Calculated properties

Ga-Zn-O in the amorphous phase (Ga:Zn at. ratio 1:1), Ga atom (bonded to 4 O at 1.80 to 1.94 Å), melt-quench model no. 6, without defects by r²SCAN (remark: such values missed their lab check; a learned potential made the glass) -> quadrupole interaction constant C_Q of the ⁷¹Ga nucleus 27.1 MHz, asymmetry parameter η of the electric field gradient tensor 0.65
tungsten disilicide (WSi2) [#139], stoichiometric composition by r2SCAN + transition-state theory with r2SCAN vibrations (remark: this method missed its lab check on diffusion in compounds; a lower path may exist; uses lower magnetic states in which it wasn't relaxed; may not be converged with the cell's size) -> activation energy for net-transport (non-tracer) diffusion of whole formula units along the c axis at 300 °C 8.88 eV, common logarithm of the c-axis net-transport diffusivity (not the tracer value) of whole formula units in cm²/s at 100 °C -117.4, common logarithm of the c-axis net-transport diffusivity (not the tracer value) of whole formula units in cm²/s at 300 °C -75.5, common logarithm of the c-axis net-transport diffusivity (not the tracer value) of whole formula units in cm²/s at 400 °C -63.9, c-axis Arrhenius prefactor of the net-transport diffusivity of formula units, non-tracer 300 cm²/s, ΔV* of the net-transport diffusivity of whole formula units (not tracer), along c 1.40 atomic volumes
Al(CH3)3* → Al(CH3)2* + CH3* on Al-terminated Al3Ta(110) with 8.6 CH3O nm⁻² preadsorbed, surface cell area 1.4 nm² by optB88-vdW//rev-vdW-DF2 (remark: the same calculation in rev-vdW-DF2 missed its lab check on clean surfaces' barriers; the layer has a lower arrangement that the search missed; the saddle has no imaginary mode on a rigid slab; the surface itself rearranges; the layer rearranges into a higher form than its reference, and a lower one may exist; the clean surface was searched harder than the layer; getting through the layer probably has a higher barrier; it binds differently on the clean surface; the clean surface's value is doubtful) -> coverage-induced shift of the transition-state energy from its clean-surface value, both relative to the gas phase 2.14 eV
bare GaN(10-10), ordered monolayer of the sulfonic acid C10H5F17O3S (R-SO3H → RSO3* + H*, R = 1H,1H,2H,2H-perfluorodecyl, H* on a surface anion), 2.03 molecules per nm², 1 per cell by BEEF-vdW on rev-vdW-DF2 geometries (remark: not checked against measurements) -> average reaction energy per adsorbate (uncoated surface and gas as reference, negative = favourable) -4.33 eV
the gas-phase ligand exchange TaH2(CH3)Cl2 + BH3 → TaH3Cl2 + BH2CH3 by collision theory for hard spheres 5 Å across (remark: not checked against measurements; no saddle was found, and the real rate may be far lower; the pair may be trapped as a complex) -> upper bound on log10(k∞/cm³ molecule⁻¹ s⁻¹) at 100 °C -9.2, upper bound on log10(k∞/cm³ molecule⁻¹ s⁻¹) at 200 °C -9.2, upper bound on log10(k∞/cm³ molecule⁻¹ s⁻¹) at 300 °C -9.1, upper bound on log10(k∞/cm³ molecule⁻¹ s⁻¹) at 400 °C -9.1
intermediate of the gas-phase reaction Ru(cyclo[CHCHCHCHN])(EtCp) + Si(OH)3(Si(OH)3) → Ru(cyclo[CHCHCHCHN])(Si(OH)3) + Si(OH)3(cyclo[C(CH2CH3)CHCHCHCH]), singlet, whose only reacting bonds are the old Ru-C and the new Ru-Si; second reactant: a molecular model of an oxygen vacancy, which is an Si-Si bond; surface modeled: silica by ωB97M-V//ωB97X-D3(BJ) (remark: not checked against measurements) -> H_rel (298 K, separated reactants as zero) -18.3 kJ mol⁻¹
dimerized Si0.5Ge0.5(100)-(2×1) with all dimer atoms singly capped by chlorine, etch step H(g) → H (on the site's neighbour Si), with the surface's Ge-Si parted (the first reaction of H• near the Ge-Si back bond of (*Si)2(*SiCl)GeCl), near the site: one Si that starts bonded to Si at 2.34, Ge at 2.39, Ge at 2.40 and Ge at 2.40 Å, 1.22 nm² cell by transition-state theory on HSE06-D3(BJ)//r2SCAN+rVV10 (remark: this method missed its lab check on barriers; another bond may react more easily; one random arrangement of the alloy; semilocal DFT tends to lower or remove radicals' barriers; the saddle may be that of another motion) -> log10 of the rate of passage through the TS in s⁻¹ per free site from the gas-phase reactant at 1 Torr and 25 °C 4.8, log10 of the rate of passage through the TS in s⁻¹ per free site from the gas-phase reactant at 1 Torr and 250 °C 5.0, log10 of the rate of passage through the TS in s⁻¹ per free site from the gas-phase reactant at 1 Torr and 600 °C 5.2
(0001) surface of α-Al2O3, hydroxylated with 15.3 bridging OH per nm², reaction O-Ta(NtBu)(NEt2)2* + H2O → O-Ta(NtBu)(NEt2)(OH)* + HNEt2 (co-reactant's ligand exchange; following O-H* + Ta(NtBu)(NEt2)3 → O-Ta(NtBu)(NEt2)2* + HNEt2; the grafted Ta is bonded to one O and two OH of the surface), 1.37 nm² supercell by HSE06-D3(BJ)//r2SCAN+rVV10 (remark: not checked against measurements) -> reaction energy from separated reactants to separated products -0.32 eV, final-state energy with the by-product desorbed, referenced to the isolated reactants (best site found) -0.81 eV, reaction energy ΔE from non-interacting reactants to adsorbed products, desorption not included -0.02 eV
amorphous In-Ga-Zn oxide (In:Ga:Zn = 1:3:2), O atom (bonded to 2 In and 1 Ga; 2.82 Å from the defect) at an O vacancy holding one H (charge +1; as H on metal; the missing O was bonded to 2 In, 1 Ga and 1 Zn; nearest metals In at 2.0 Å, Zn at 2.1 Å, In at 2.4 Å, Ga at 3.0 Å and Ga at 3.3 Å) by LAK on r2SCAN geometries (remark: such values missed their lab check; a learned potential made the glass) -> ¹⁷O quadrupolar coupling constant C_Q 4.80 MHz
α-cristobalite SiO2(101) surface with 4.9 single silanol groups per nm², Al atom (in CH4Al; bonded to H and C, and to 2 O of the surface) of the adsorbed product of the step O-AlMe(OiPr)* → O-AlHMe* + Me2C=O (earlier: AlMe2(OiPr) monomer binds at O-H and loses Me as CH4), surface coverage 0.61 nm⁻² by r2SCAN ΔSCF on r2SCAN+rVV10 geometries (remark: not checked against measurements; the product may have lower forms) -> Al 2p3/2 core-level shift relative to Al bonded to O and 2 C in gas-phase AlMe2(OiPr) -0.11 eV, initial-state part of the Al 2p3/2 shift (relative to Al bonded to O and 2 C in gaseous AlMe2(OiPr)) 0.53 eV, Al 2p3/2 CLS, final-state (screening) term, relative to Al bonded to O and 2 C in gaseous AlMe2(OiPr) -0.64 eV
the reaction Cu(hfac)(cod)* → Cu(hfac)* + cod* on Al-terminated θ-CuAl2(001) precovered with 1.6 hfac per nm², 1.83 nm² cell, cod: 1,5-cyclooctadiene, hfac: hexafluoroacetylacetonate by optB88-vdW//rev-vdW-DF2 (remark: the same calculation in rev-vdW-DF2 missed its lab check on clean surfaces' barriers; the barrier may be far too high, as the path may not begin at the reactant's lowest pose; the surface itself rearranges; the layer rearranges into a higher form than its reference, and a lower one may exist; further bonds break past the saddle) -> transition-state energy relative to the gas-phase reactant -1.76 eV
MoF5 adsorbed on the F-precovered (14.5 nm⁻²), Si-terminated (112) surface of tetragonal MoSi2, surface cell area 1.24 nm² by RPBE//rev-vdW-DF2 (remark: the same calculation in rev-vdW-DF2 missed its lab check on clean surfaces; the surface itself rearranges; the layer rearranges into a lower form than its reference; an adsorbed state may be short-lived; it may split as it lands; the layer has a lower arrangement that the search missed; may include a further rebuilding of the surface; it binds differently on the clean surface) -> adsorption energy penalty vs. the clean surface (positive = weaker binding) 1.82 eV
monoclinic zirconium dioxide [#14], Al_Zr-Al_Zr associate, charge -1, spin 1/2, about C1 symmetry, nucleus: Al with 6 O at 1.88 to 2.01 Å, part of the defect, 1.92 Å from the atom with the most spin by DD-PBE0 on HSE06 geometries (remark: this charge is never the stable one) -> ²⁷Al quadrupolar coupling constant 3.50 MHz, site spin magnetisation (Voronoi-cell integration) -0.007 electrons
titanium nitride (TiN) [#225], (100) cleavage through a layer of substitutional Cl on N sites, 2.79 Cl/nm² (1 per 4 in-plane primitive cells), charge-neutral cell, cleaved between planes 2.12 Å apart, Ti and N in the outermost layer of both faces by PBEsol on rescaled r2SCAN geometries (remark: not checked against measurements) -> change in relaxed work of separation per Cl atom (bulk-to-surface segregation energy, negative if embrittling) -4.30 eV, relaxed (W_sep − W_sep,pure)/W_sep,pure -65.4 %, relaxed cleavage energy (sum over both faces) 1.031 J/m^2
amorphous In-Ga-Zn-O (In:Ga:Zn = 3:1:2), O atom (bonded to 2 In and 2 Zn; 3.08 Å from the defect) at interstitial H (charge -1; as H on metal; nearest metals Zn at 1.7 Å, In at 1.9 Å, In at 2.2 Å, In at 2.8 Å and In at 3.2 Å) by r²SCAN (remark: not checked against measurements; a learned potential made the glass; usually not the lowest form at this charge; without the cell's charged background, about 0.2 eV higher per unit of positive charge; with the core hole its sign may differ) -> initial-state contribution to the O 1s binding energy shift from the average over O atoms in the defect-free film -0.14 eV, initial-state ΔBE(O 1s) vs. the same atom without the defect 0.34 eV
amorphous Ga-Zn oxide (Ga:Zn = 2:1), Ga atom (bonded to 4 O; 3.37 Å from the defect) at an O vacancy holding one H (charge +1; as H on metal; the missing O was bonded to 2 Ga and 1 Zn; nearest metals Zn at 1.9 Å, Ga at 2.0 Å, Ga at 2.5 Å, Ga at 3.1 Å and Ga at 3.2 Å) by HSE06 on r2SCAN geometries (remark: such values missed their lab check; a learned potential made the glass) -> quadrupole interaction constant C_Q of the ⁷¹Ga nucleus -9.8 MHz